{"formula": "NbVWMo3", "sg": "P21/m", "xc": "r²SCAN", "unscreened Drude plasma frequency ħω_p [eV]": 6.72, "lowest unscreened intraband plasma energy over electric-field directions [eV]": 6.37, "first (lowest) plasmon energy [eV]": 11.31, "−Re(ε)/Im(ε) at a wavelength of 633 nm": 0.07, "solar absorptivity of the opaque material [%]": 34, "luminous transmittance of a 10 nm thick film [%]": 15}
{"formula": "Pd6Ga2As", "sg": "No. 189", "xc": "r²SCAN", "unscreened Drude plasma frequency ħω_p [eV]": 4.74, "lowest unscreened intraband plasma energy over electric-field directions [eV]": 4.33, "first (lowest) plasmon energy [eV]": 15.16, "solar absorptivity of the opaque material [%]": 42, "luminous transmittance of a 10 nm thick film [%]": 20, "spectral width of the indefinite-permittivity range [eV]": 0.00}